Computed values

## β-MgAgSb [P4/nmm]
DFT (r2SCAN) results
net magnetic moment μ: 0.00 Bohr magnetons per atom

## Cs3AuGe4 [Pmmn]
r2SCAN+rVV10 results
net magnetic moment μ: 0.00 Bohr magnetons per atom

## Ca16Mg7MnBi16 [P1]
r2SCAN+rVV10 results
remark: the magnetic order is undecided
net magnetic moment μ: 0.00 Bohr magnetons per atom

## ScMg5Ga2 [Immm]
r2SCAN+rVV10 results
net magnetic moment μ: 0.00 Bohr magnetons per atom

## Hf2TcPd [Fm-3m]
DFT (r2SCAN) results
net magnetic moment μ: 0.00 Bohr magnetons per atom

## HfGeSe [P4/nmm]
DFT-PBEsol results
net magnetic moment μ: 0.00 Bohr magnetons per atom

## Na2TeO3 [P21/c]
r2SCAN+rVV10 results
net magnetic moment μ: 0.00 Bohr magnetons per atom

## TeSeO4 [Cc]
r2SCAN+rVV10 results
net magnetic moment μ: 0.00 Bohr magnetons per atom

## NaAg7Ga8O16 [P1]
r2SCANh results
net magnetic moment μ: 0.00 Bohr magnetons per atom

## Os5ZnSi4 [P4/mmm]
DFT (r2SCAN) results
net magnetic moment μ: 0.00 Bohr magnetons per atom

## Ag17In9 [Cm]
DFT (r2SCAN) results
net magnetic moment μ: 0.00 Bohr magnetons per atom

## Tm9Fe10Ge10 [Immm]
DFT (r2SCAN) results
remark: 4f moments left out
net magnetic moment μ: 0.00 Bohr magnetons per atom